DFT (r2SCAN) gives MgCoGe (P4/nmm) (remark: the magnetic order is undecided) a maximum local magnetic moment of 0.36 μB, a magnetisation μ0M of 0.00 T, a Fermi-level spin polarization magnitude of 0.00 % and an energy gain of the FM state over the most stable alternative spin configuration of -1 meV per magnetic atom. r²SCAN+U gives Fe3(SO4)4·2H2O (P21/c) a maximum local magnetic moment of 4.05 μB, a magnetisation μ0M of 0.00 T and an energy gain of the FM state over the most stable alternative spin configuration of -11 meV per magnetic atom.